DFT results

| Formula | System | Functional | Remark | pre-kick Bader charge of the kicked Si [e] | pre-recoil average Bader net charge of the silicon atoms bonded to it [e] |
|---|---|---|---|---|---|
| (111) face of silicon with Cl at a coverage of 5.2 nm⁻² substituting for H in an original termination of one H per outermost atom | recoil ejection of SiCl from the surface, kick along the outward normal to the group SiCl as a whole, which has 3 Si-Si bonds to the surface and whose Si lies 2.07 Å below the highest atom, 1.15 nm² cell at 0 K | r²SCAN | Bader's method divides the host's own bonds unreliably | 0.50 | 0.06 |